Calculated properties

a free-standing (111) film of 6 cation layers cut from monoclinic (P21/c) HfO2, bare, doped with 1 Ti for Hf per 49 Å² cell, dopants in the middle layers
functional: r2SCAN+rVV10
remark: not checked against measurements
mean Ti ECoN: 5.8
average Ti bond length: 2.010 angstrom
average q_Bader(Ti): 2.34 e
average change in the vectors between bonded atoms far from any dopant: 0.01 angstrom